DFT results

## Na2LiBa3SbBi2 (Amm2, orthorhombic)
HSE06 results
volume: 35.4 Å³/atom

## ReFe (Pmma)
PET-OMat-S (machine-learned potential) results
volume: 12.7 Å³/atom